formula; symmetry; functional; remark; result
Nb2Co2GaBi; I-42d, No. 122; r2SCAN + spin-orbit coupling; The undoped crystal's own electrons and holes change the coefficient by 10 μV/K or more up to 10¹⁹ per cm³ at 900 K, and the second set's often at heavier doping and lower temperature too. Those values hang on the gap, and on giving electrons and holes the same relaxation time. HSE06 gives these bands a gap of 1.25 eV; "undoped Seebeck coefficient with scattering by density of states (600 K) 205 μV/K; undoped Seebeck coefficient with scattering by density of states (900 K) -86 μV/K"
HgCd3S4; P-43m, No. 215; HSE06 + spin-orbit coupling; -; undoped Seebeck coefficient with scattering by density of states (900 K) -898 μV/K
BiSb3S6; P2_1/m, No. 11; r2SCAN + spin-orbit coupling; The undoped crystal's own electrons and holes change the coefficient by 10 μV/K or more up to 10¹⁹ per cm³ at 900 K, and the second set's often at heavier doping and lower temperature too. Those values hang on the gap, and on giving electrons and holes the same relaxation time. r2SCAN usually makes a gap too narrow. HSE06 gives these bands a gap of 1.24 eV; "undoped Seebeck coefficient with scattering by density of states (600 K) -714 μV/K; undoped Seebeck coefficient with scattering by density of states (900 K) -456 μV/K"
Cd3ZnO4; P-43m; r2SCAN + spin-orbit coupling; The undoped crystal's own electrons and holes change the coefficient by 10 μV/K or more up to 10¹⁹ per cm³ at 300 K, up to 10²⁰ at 600 K and up to 10²⁰ at 900 K, and the second set's often at heavier doping and lower temperature too. Those values, of which some even have their sign reversed, hang on the gap, and on giving electrons and holes the same relaxation time. r2SCAN usually makes a gap too narrow. HSE06 gives these bands a gap of 1.21 eV; "undoped Seebeck coefficient with scattering by density of states (300 K) -196 μV/K; undoped Seebeck coefficient with scattering by density of states (600 K) -85 μV/K; undoped Seebeck coefficient with scattering by density of states (900 K) -61 μV/K"
BaAu2P4; Fddd, No. 70; r2SCAN + spin-orbit coupling; The undoped crystal's own electrons and holes change the coefficient by 10 μV/K or more up to 10¹⁸ per cm³ at 600 K and up to 10¹⁹ at 900 K, and the second set's often at heavier doping and lower temperature too. Those values hang on the gap, and on giving electrons and holes the same relaxation time. r2SCAN usually makes a gap too narrow. HSE06 gives these bands a gap of 0.75 eV; "undoped Seebeck coefficient with scattering by density of states (300 K) 400 μV/K; undoped Seebeck coefficient with scattering by density of states (600 K) 332 μV/K; undoped Seebeck coefficient with scattering by density of states (900 K) 275 μV/K"
In2AsP; P-4m2, No. 115; HSE06 + spin-orbit coupling; -; "undoped Seebeck coefficient with scattering by density of states (600 K) -662 μV/K; undoped Seebeck coefficient with scattering by density of states (900 K) -429 μV/K"
CoAsS; P2_13, No. 198; HSE06 + spin-orbit coupling; -; undoped Seebeck coefficient with scattering by density of states (900 K) 851 μV/K
SnP4; P2_1/c, No. 14; r2SCAN + spin-orbit coupling; The undoped crystal's own electrons and holes change the coefficient by 10 μV/K or more up to 10²⁰ per cm³ at 300 K, up to 10²⁰ at 600 K and up to 10²¹ at 900 K, and the second set's often at heavier doping and lower temperature too. Those values, of which some even have their sign reversed, hang on the overlap, and on giving electrons and holes the same relaxation time. r2SCAN can close a real gap. HSE06 gives these bands no gap; "undoped Seebeck coefficient with scattering by density of states (300 K) 68 μV/K; undoped Seebeck coefficient with scattering by density of states (600 K) 74 μV/K; undoped Seebeck coefficient with scattering by density of states (900 K) 70 μV/K"
PdAu2F6; P-1; HSE06 + spin-orbit coupling; -; undoped Seebeck coefficient with scattering by density of states (900 K) -1040 μV/K
half-Heusler ScPdBi; F-43m; r2SCAN + spin-orbit coupling; The undoped crystal's own electrons and holes change the coefficient by 10 μV/K or more up to 10¹⁹ per cm³ at 300 K, up to 10²⁰ at 600 K and up to 10²⁰ at 900 K, and the second set's often at heavier doping and lower temperature too. Those values hang on the gap, and on giving electrons and holes the same relaxation time. HSE06 gives these bands a gap of 0.24 eV; "undoped Seebeck coefficient with scattering by density of states (300 K) 287 μV/K; undoped Seebeck coefficient with scattering by density of states (600 K) 170 μV/K; undoped Seebeck coefficient with scattering by density of states (900 K) 130 μV/K"
ErS2; P4/nmm; r2SCAN + spin-orbit coupling; The undoped crystal's own electrons and holes change the coefficient by 10 μV/K or more up to 10²⁰ per cm³ at 300 K, up to 10²¹ at 600 K and up to 10²¹ at 900 K, and the second set's often at heavier doping and lower temperature too. Those values hang on the overlap, and on giving electrons and holes the same relaxation time. r2SCAN can close a real gap; "undoped Seebeck coefficient with scattering by density of states (300 K) 2 μV/K; undoped Seebeck coefficient with scattering by density of states (600 K) 3 μV/K; undoped Seebeck coefficient with scattering by density of states (900 K) 4 μV/K"
ZnP; Pbca, No. 61; HSE06 + spin-orbit coupling; -; undoped Seebeck coefficient with scattering by density of states (900 K) 255 μV/K